We ran transition-state theory on rev-vdW-DF2//r²SCAN+rVV10 on the reaction S-H* + AlMe3 → S-AlMe2* + CH4 (first ligand exchange) on zinc-blende ZnS(110), with one H₂S for each top Zn, a third of them split into SH and H (surface cell area 1.22 nm²) (remark: r2SCAN+rVV10 missed its lab check on barriers; the reference surface relaxed to a lower form) and found that its log10 k (s⁻¹) for barrier crossing from the adsorbed state, 100 °C is 9.4, its log10 k (s⁻¹) for barrier crossing from the adsorbed state, 200 °C is 10.0, its log10 k (s⁻¹) for barrier crossing from the adsorbed state, 300 °C is 10.4 and its log10 k (s⁻¹) for barrier crossing from the adsorbed state, 400 °C is 10.7.
When vacancy-assisted Y migration in HfB₂ in P6/mmm (Hf-site species + V_Hf pair, chemical-potential range cut off by elemental precipitation or spontaneous vacancies, stability against other compounds not imposed) is calculated with PBEsol on r²SCAN geometries (remark: the same calculation in r2SCAN missed its lab check; may not be converged with the cell's size; diffusion in real samples may be far faster), the activation energy of diffusion with equilibrium vacancies, Hf-rich is 11.90 eV and the activation energy of diffusion with equilibrium vacancies, B-rich is 8.66 eV.